DFT results

Compound, Space group, Case, Theory, Remark, Result
Cu5Ag3, Amm2, -, HSE06, without LO-TO splitting, top zone-centre optical mode 204 cm^-1
Au3SnBiSb, Cmcm, -, r²SCAN+SOC, -, average DOS within approximately ±0.4 eV of the Fermi level 0.443 states/eV per atom
PbTiO3, P21/m, -, HSE06, -, calculated direct band gap 4.072 eV
BePb4SSe4, R3m, -, r2SCAN, -, average volume per atom 32 A^3/atom
C54 TiGe2, -, -, optPBE-vdW, -, average DOS within approximately ±0.2 eV of the Fermi level 0.378 states/eV per atom
ZrW2S5Se, Cm, at 6 GPa, GFN1-xTB (tight binding), without LO-TO splitting, top zone-centre optical mode 433 cm^-1
KLi2AsS4, I-42m, -, LDA, -, θD from elastic constants 317.5 K
SnGe3C2, P3m1, at 2.5 GPa, PET-MAD-S 1.6 (machine-learned potential), without LO-TO splitting, top zone-centre optical mode 691 cm^-1
AgAlSe2, P-4m2, -, r2SCAN, without LO-TO splitting, top zone-centre optical mode 396 cm^-1
ZnLaPt2Al2, P-3m1, on the lattice of MgLaPt2Al2, LDA, -, average DOS within approximately ±0.2 eV of the Fermi level 0.529 states/eV per atom
Ga3AlN4, P-43m, +2.4% (001) biaxial strain, PET-OMat-S (machine-learned potential), -, average volume per atom 12 A^3/atom
CdGa2GeAs4, I-42m, -, HSE06, -, average volume per atom 24 A^3/atom
Mg2Zr2Li, I4/mmm, -, HSE12, doubtful: it relaxed to a cell whose proportions differ from the given one's by over 8%; without LO-TO splitting, top zone-centre optical mode 443 cm^-1
RbVF6, R-3m, -, PBEsol, doubtful, average electron effective mass 6.71 mₑ
AuSiAs, R3m, -, HSE06, -, calculated direct band gap 1.997 eV
ZrRhPdAu, Pmmm, -, HSE06, without LO-TO splitting, top zone-centre optical mode 197 cm^-1
AgZn2InO4, I-42m, -, PBEsol+D3(BJ), -, formation energy per atom -1.2 eV/atom
HfMoS3Te, P3m1, -, optB86b-vdW, -, calculated electronic band gap 0.0 eV
monoclinic HfMo2O8, C2/c, -, PBEsol, -, calculated direct band gap 2.990 eV
MgLaYAl, F-43m, -, r²SCAN-L, -, calculated electronic band gap 0.0 eV
Mn2FeB2, Cmmm, -, PET-OMat-S (machine-learned potential), -, incompressibility 212 GPa
Ba3NiO4, R-3c, "+2.4% strain along [11-20], no Poisson relaxation", r2SCAN, without LO-TO splitting, top zone-centre optical mode 590 cm^-1
CaSc2ZrO6, R3, [11-20]–[0001] shear strain: +3.6%, HSE06, -, calculated direct band gap 6.173 eV
HfZr2MoN4, P-6m2, -, r2SCAN, -, crystal density 9.349 g/cm3; mean distance to the closest neighbouring atom 2.226 Å; a 3.088 Å; lattice constant c 11.03 Å; avg. NN distance at the Mo site (6 neighbors) 2.193 Å
ZnCdSn3O8, Cm, "+1.5% uniaxial strain along [010], other dimensions held", r2SCAN, -, frequency of the lowest Γ-point optical mode (negative values denote imaginary frequencies) 96.42 cm^-1; average high-frequency dielectric constant 3.990; mean long-wavelength refractive index 1.998
Zr2PdCu3Al2, P3m1, -, PBEsol, -, frequency of the lowest Γ-point optical mode (negative values denote imaginary frequencies) 111.4 cm^-1; phonon resistivity ρph perpendicular to c at T = 300 K 23.71 micro-ohm cm; phonon-limited resistivity along the c axis at 300 K 64.88 micro-ohm cm; electron-phonon coupling parameter 0.215; electron mean free path λ (300 K) 7.788 nm
MgZrAg, P4/nmm, -, PET-OMat-S (machine-learned potential), -, average volume per atom 21 A^3/atom
BeZn4SeTe4, Imm2, -0.75% (001) biaxial strain, PET-OMAD-S+D3(BJ) (machine-learned potential), -, strain energy 0.670 meV per atom; mean in-plane stress (negative in compression) -0.571 GPa
Mg5Se4Te, R3m, -, B1WC, -, calculated direct band gap 2.368 eV
HfZrCo2Zn, Imm2, +0.75% uniaxial deformation along [010], MACE-MPA-0 (machine-learned potential), -, frequency of the lowest Γ-point optical mode (negative values denote imaginary frequencies) 107.0 cm^-1
Sn2Pb3Se2Te3, R3m, "-2.4% strain along [1-100], no Poisson relaxation", PBEsol, -, frequency of the lowest Γ-point optical mode (negative values denote imaginary frequencies) 34.86 cm^-1
WNbAl10, P312, -, PBEsol, -, average volume per atom 16 A^3/atom